Computed values

the gas-phase formation of PH2SiH3 and HN(CH3)2 from SiH3N(CH3)2 and PH3 by protonolysis was studied in CCSD(T)//ωB97X-D3(BJ), where its heat of reaction ΔH at 298 K equals 32.8 kJ mol⁻¹.